Calculated properties

Calculations on an unsupported (010) film with a thickness of 1.21 nm, made of orthorhombic PdSi (Pnma) (7 atomic layers, 300 K, current along [100]) with PBEsol + non-self-consistent spin-orbit coupling on rescaled r2SCAN geometries (remark: not checked against measurements) yield a G_ball/W (ΔEF = -0.2 eV) of 6.91 G₀/nm, a G_ball/W (ΔEF = -0.1 eV) of 8.12 G₀/nm, a G_ball/W (ΔEF = +0.1 eV) of 7.90 G₀/nm and a G_ball/W (ΔEF = +0.2 eV) of 7.91 G₀/nm.

With RPBE on rescaled r2SCAN geometries, we obtain for an unsupported (10-10) film with a thickness of 3.11 nm, made of hexagonal Re (P63/mmc) (26 atomic layers, both faces Re-terminated and cut 0.80 Å above the next layer, 300 K, current along [1-210]) (remark: not checked against measurements) a G_ball/W (ΔEF = -0.2 eV) of 42.8 G₀/nm, a G_ball/W (ΔEF = -0.1 eV) of 39.7 G₀/nm, a G_ball/W (ΔEF = +0.1 eV) of 40.2 G₀/nm and a G_ball/W (ΔEF = +0.2 eV) of 40.0 G₀/nm.

Calculations on an unsupported (0001) film with a thickness of 1.3 nm, made of hexagonal TaN (P-6m2) (9 atomic layers, both faces Ta-terminated, with 6.7 H atoms/nm² adsorbed in an ordered layer on the top face, 300 K, current along [11-20]) with DFT-r2SCAN (remark: not checked against measurements; a slightly lower magnetic state may exist) yield a ballistic conductance per unit width of 4.82 G₀/nm, a ballistic conductance normalised to cross-sectional area of 0.287 ×10¹⁵ S/m², a (G_bal/A)/(G_bal/A)_bulk of 8.03 and a fraction of bulk conductivity at the same constant scattering time of 6.52.

Calculations on an unsupported (110) film with a thickness of 1.13 nm, made of cubic CoSi2 (Fm-3m) (6 atomic layers, with 5 H atoms/nm² adsorbed in an ordered layer on the top face, 300 K, current along [1-10]) with PBEsol on rescaled r2SCAN geometries (remark: not checked against measurements) yield a G_ball/W (ΔEF = -0.2 eV) of 8.35 G₀/nm, a G_ball/W (ΔEF = -0.1 eV) of 9.21 G₀/nm, a G_ball/W (ΔEF = +0.1 eV) of 9.77 G₀/nm and a G_ball/W (ΔEF = +0.2 eV) of 8.64 G₀/nm.

With RPBE on rescaled r2SCAN geometries, we obtain for an unsupported (100) film with a thickness of 0.45 nm, made of cubic HfN (Fm-3m) (2 atomic layers, 300 K, current along [011]) (remark: not checked against measurements) a G_ball/W (ΔEF = -0.2 eV) of 7.10 G₀/nm, a G_ball/W (ΔEF = -0.1 eV) of 7.53 G₀/nm, a G_ball/W (ΔEF = +0.1 eV) of 7.19 G₀/nm and a G_ball/W (ΔEF = +0.2 eV) of 7.37 G₀/nm.

Calculations on an unsupported (11-20) film with a thickness of 1.13 nm, made of hexagonal MoP (P-6m2) (7 atomic layers, with 5.6 H atoms/nm² adsorbed in an ordered layer on the top face, 300 K, current along [0001]) with PBEsol on rescaled r2SCAN geometries (remark: not checked against measurements; functionals differ widely on its moments) yield a G_ball/W (ΔEF = -0.2 eV) of 6.54 G₀/nm, a G_ball/W (ΔEF = -0.1 eV) of 6.61 G₀/nm, a G_ball/W (ΔEF = +0.1 eV) of 8.05 G₀/nm and a G_ball/W (ΔEF = +0.2 eV) of 6.65 G₀/nm.

With DFT-r2SCAN, we obtain for an unsupported (100) film with a thickness of 0.67 nm, made of cubic TaC (Fm-3m) (3 atomic layers, 300 K, current along [011]) (remark: not checked against measurements) a ballistic conductance per unit width of 8.60 G₀/nm, a ballistic conductance normalised to cross-sectional area of 0.995 ×10¹⁵ S/m², a (G_bal/A)/(G_bal/A)_bulk of 0.927 and a fraction of bulk conductivity at the same constant scattering time of 0.777.

Calculations on a free-standing 2.32 nm thick (0001) film of Ti (P63/mmc) (10 atomic layers, 300 K, current along [1-100]) with RPBE on rescaled r2SCAN geometries (remark: not checked against measurements; functionals differ widely on its moments) yield a G_ball/W (ΔEF = -0.2 eV) of 17.3 G₀/nm, a G_ball/W (ΔEF = -0.1 eV) of 16.2 G₀/nm, a G_ball/W (ΔEF = +0.1 eV) of 22.3 G₀/nm and a G_ball/W (ΔEF = +0.2 eV) of 29.2 G₀/nm.

Calculations on an unsupported (112) film with a thickness of 1.09 nm, made of tetragonal NbP (I41md) (10 atomic layers, unlike faces with the top one Nb-terminated, with 3.4 F atoms/nm² adsorbed in an ordered layer on the top face, 300 K, current along [11-1]) with PBEsol on rescaled r2SCAN geometries (remark: not checked against measurements; functionals differ widely on its moments) yield a G_ball/W (ΔEF = -0.2 eV) of 1.84 G₀/nm, a G_ball/W (ΔEF = -0.1 eV) of 2.14 G₀/nm, a G_ball/W (ΔEF = +0.1 eV) of 2.52 G₀/nm and a G_ball/W (ΔEF = +0.2 eV) of 2.66 G₀/nm.

With DFT-r2SCAN, we obtain for an unsupported (100) film with a thickness of 1.28 nm, made of orthorhombic NiSi (Pnma) (20 atomic layers, both faces Si-terminated and cut 0.87 Å above the next Ni layer, with 5.4 F atoms/nm² adsorbed in an ordered layer on the top face, 300 K, current along [010]) (remark: not checked against measurements) a G_ball/W (ΔEF = -0.2 eV) of 9.15 G₀/nm, a G_ball/W (ΔEF = -0.1 eV) of 9.33 G₀/nm, a G_ball/W (ΔEF = +0.1 eV) of 8.14 G₀/nm and a G_ball/W (ΔEF = +0.2 eV) of 8.58 G₀/nm.

With RPBE on rescaled r2SCAN geometries, we obtain for an unsupported (001) film with a thickness of 1.17 nm, made of tetragonal TaAs (I41md) (8 atomic layers, unlike faces with the top one Ta-terminated, with 8.4 H atoms/nm² adsorbed in an ordered layer on the top face, 300 K, current along the less conductive in-plane <100> axis) (remark: not checked against measurements) a ballistic conductance per unit width of 4.30 G₀/nm, a ballistic conductance normalised to cross-sectional area of 0.282 ×10¹⁵ S/m², a (G_bal/A)/(G_bal/A)_bulk of 6.96 and a fraction of bulk conductivity at the same constant scattering time of 3.84.

Calculations on an unsupported (110) film with a thickness of 1.3 nm, made of cubic Al3Sc (Pm-3m) (9 atomic layers, both faces Al-terminated, with 4.2 N atoms/nm² adsorbed in an ordered layer on the top face, 300 K, current along [1-10]) with DFT-r2SCAN (remark: not checked against measurements) yield a G_ball/W (ΔEF = -0.2 eV) of 4.21 G₀/nm, a G_ball/W (ΔEF = -0.1 eV) of 4.68 G₀/nm, a G_ball/W (ΔEF = +0.1 eV) of 4.97 G₀/nm and a G_ball/W (ΔEF = +0.2 eV) of 5.00 G₀/nm.

Calculations on an unsupported (110) film with a thickness of 0.21 nm, made of cubic PtAl2 (Fm-3m) (1 atomic layer, 300 K, current along [001]) with RPBE on rescaled r2SCAN geometries (remark: not checked against measurements) yield a ballistic conductance per unit width of 2.62 G₀/nm, a ballistic conductance normalised to cross-sectional area of 0.961 ×10¹⁵ S/m², a (G_bal/A)/(G_bal/A)_bulk of 1.07 and a fraction of bulk conductivity at the same constant scattering time of 0.850.

With PBEsol + non-self-consistent spin-orbit coupling on rescaled r2SCAN geometries, we obtain for an unsupported (110) film with a thickness of 0.21 nm, made of cubic AuAl2 (Fm-3m) (1 atomic layer, 300 K, current along [1-10]) (remark: not checked against measurements) a ballistic conductance per unit width of 3.65 G₀/nm, a ballistic conductance normalised to cross-sectional area of 1.33 ×10¹⁵ S/m², a (G_bal/A)/(G_bal/A)_bulk of 2.00 and a fraction of bulk conductivity at the same constant scattering time of 1.41.

With RPBE on rescaled r2SCAN geometries, we obtain for an unsupported (001) film with a thickness of 1.94 nm, made of tetragonal Al3Zr (I4/mmm) (D023 structure, 13 atomic layers, both faces Al-terminated and cut 2.14 Å above the next Al/Zr layer, 300 K, current along [010]) (remark: not checked against measurements) a G_ball/W (ΔEF = -0.2 eV) of 9.94 G₀/nm, a G_ball/W (ΔEF = -0.1 eV) of 11.6 G₀/nm, a G_ball/W (ΔEF = +0.1 eV) of 13.5 G₀/nm and a G_ball/W (ΔEF = +0.2 eV) of 13.6 G₀/nm.

Calculations on an unsupported (111) film with a thickness of 0.71 nm, made of cubic Ag (Fm-3m) (3 atomic layers, with 6.9 Cl atoms/nm² adsorbed in an ordered layer on the top face, 300 K, current along [10-1]) with PBEsol on rescaled r2SCAN geometries (remark: not checked against measurements; the adsorbed atoms are so close that they probably repel and overlap) yield a G_ball/W (ΔEF = -0.2 eV) of 6.13 G₀/nm, a G_ball/W (ΔEF = -0.1 eV) of 6.28 G₀/nm, a G_ball/W (ΔEF = +0.1 eV) of 5.45 G₀/nm and a G_ball/W (ΔEF = +0.2 eV) of 5.49 G₀/nm.